Simulation summary

crystal; space group; system; method; electron effective mass [m0]
SnSi3O8; C2/m; +1% biaxial strain in the (100) plane; PBE; 0.34